Task: estimate the DD-PBE0 on HSE06 geometries result for a complex of Y incorporated on the Al sublattice and a vacant Al site in AlN (charge 0, spin 3/2, about Cs symmetry, nucleus: Al with 4 N at 1.87 to 1.88 Å, 1.88 Å from the atom with the most spin, mean of 2 alike) (remark: the sign means little, as η is near 1).
Answer: ²⁷Al nuclear quadrupole coupling constant (NQCC) 2.76 MHz

Q: What does DFT-HSE06 give for a complex of F incorporated on the O sublattice and F incorporated on the O sublattice in θ-Al2O3 [C2/m, #12] (charge -1, spin 1/2, on the O site with 3 Al at a mean 1.83 Å and the O site with 3 Al at a mean 1.79 Å, about C1 symmetry, nucleus: Al with 3 O at 1.79 to 1.85 Å and 1 Al at 2.46 Å, 2.46 Å from the atom with the most spin)?
A: The ²⁷Al nuclear quadrupole coupling constant (NQCC) is 12.9 MHz, the nuclear quadrupole coupling asymmetry η is 0.77, the ∫(ρ↑ − ρ↓) dV over the atom's Voronoi cell is 0.158 electrons, the spin-up minus spin-down s occupation in the atom's PAW sphere is 0.028 electrons, the PAW-sphere p spin population of the atom is 0.033 electrons and the d contribution to the site's PAW-sphere spin magnetisation is 0.013 electrons.